DFT results

ordered Hg0.5Zn0.5S in Cm, (010) biaxial strain, ε = +0.75%; r2SCAN; energy relative to the unstrained cell 0.763 meV/atom; mean in-plane stress, positive in tension 0.786 GPa